r2SCAN meta-GGA predicts that the asymmetric 43.1° grain boundary (3 -15 5)/(13 -9 3) (Σ37) in bcc Mo has an excess volume per area, ΔV/A of 0.28 Å and a minimum Mo-Mo distance of 2.42 Å.
r2SCAN meta-GGA gives the asymmetric 40.5° grain boundary (5 -14 3)/(-5 -13 6) (Σ23) in CsCl-type OsAl (remark: a lower structure may exist) an excess volume per area, ΔV/A of 0.34 Å, a minimum Al-Al distance of 2.41 Å, a shortest aluminum-osmium distance of 2.37 Å and a minimum Os-Os distance of 2.39 Å.
r2SCAN meta-GGA predicts that the 67° (-4 7 -1)/(1 -6 13) asymmetric grain boundary in C11b WSi2 has an excess volume per area, ΔV/A of 0.29 Å, a minimum Si-Si distance of 2.27 Å, a shortest silicon-tungsten distance of 2.32 Å and a minimum W-W distance of 2.96 Å.
r2SCAN meta-GGA gives the asymmetric 44.4° grain boundary (1 -11 5)/(-1 -1 1) (Σ21) in fluorite NiSi2 an excess volume per area, ΔV/A of 0.47 Å, a minimum Si-Si distance of 2.33 Å, a shortest silicon-nickel distance of 2.22 Å and a minimum Ni-Ni distance of 2.44 Å.
r2SCAN meta-GGA gives the asymmetric 30.0° tilt grain boundary about [0001], (1 -2 1 0)/(1 -1 0 0) in hcp Ru an excess volume per area, ΔV/A of 0.32 Å and a minimum Ru-Ru distance of 2.37 Å.
r2SCAN meta-GGA gives the asymmetric 52.2° grain boundary (5 -11 3)/(-5 -9 7) (Σ31) in CsCl-type NiAl (remark: may depend on the cell's size) an excess volume per area, ΔV/A of 0.34 Å, a minimum Al-Al distance of 2.56 Å, a shortest aluminum-nickel distance of 2.30 Å and a minimum Ni-Ni distance of 2.44 Å.
r2SCAN meta-GGA gives the Al-rich antiphase boundary on (1 1 1) with displacement vector 1/2[1 0 0] in fluorite PtAl2 an excess volume per area (against the perfect crystal with as many atoms) of 0.46 Å, a minimum Al-Al distance of 2.92 Å, a shortest aluminum-platinum distance of 2.47 Å and a minimum Pt-Pt distance of 4.16 Å.
r2SCAN meta-GGA gives the asymmetric 61.9° grain boundary (1 -5 5)/(-7 -1 1) (Σ17) in CsCl-type RuAl (remark: a lower structure may exist) an excess volume per area, ΔV/A of 0.39 Å, a minimum Al-Al distance of 2.64 Å, a shortest aluminum-ruthenium distance of 2.39 Å and a minimum Ru-Ru distance of 2.29 Å.
r2SCAN meta-GGA gives the C54 TiSi2 31° (-1 1 -5)/(2 -1 4) asymmetric GB (with a the shortest axis and c the longest) an excess volume per area, ΔV/A of 0.24 Å, a minimum Si-Si distance of 2.23 Å, a shortest silicon-titanium distance of 2.36 Å and a minimum Ti-Ti distance of 2.82 Å.
r2SCAN meta-GGA predicts that the asymmetric 92° grain boundary (1 1 1)/(-1 5 -4) in C49 ZrSi2 (remark: a lower structure may exist) has an excess volume per area, ΔV/A of 0.40 Å, a minimum Si-Si distance of 2.28 Å, a shortest silicon-zirconium distance of 2.55 Å and a minimum Zr-Zr distance of 3.28 Å.
r2SCAN meta-GGA predicts that the asymmetric 52.2° grain boundary (3 -4 0)/(2 -11 10) (Σ75) in fcc Al has an excess volume per area, ΔV/A of 0.34 Å and a minimum Al-Al distance of 2.57 Å.
r2SCAN meta-GGA gives the asymmetric (-5 -3 4)/(0 -1 3) grain boundary with 43° misorientation in θ-CuAl2 an excess volume per area, ΔV/A of 0.02 Å, a minimum Al-Al distance of 2.57 Å, a shortest aluminum-copper distance of 2.31 Å and a minimum Cu-Cu distance of 2.31 Å.